Calculated properties

| compound | symmetry | method | calculated energy gap [eV] |
|---|---|---|---|
| tetragonal ordered AlP<sub>0.4</sub>As<sub>0.6</sub> | I-4m2, no. 119 | PBEsol | 1.29 |